r²SCAN gives the (11-20) facet of titanium monoaluminide (TiAl) (space group P-6m2) (8.5 Å film) a DOS near EF (about ±0.2 eV) of 0.780 states/eV per atom.
PW91 gives the (010) surface of FeCoB2 (space group Pmc21) (3.9 Å film) a DOS near EF (about ±0.2 eV) of 0.908 states/eV per atom, a spin polarization ratio near the Fermi energy of -79.44 % and a maximum atom-resolved spin moment of 2.255 μ_B.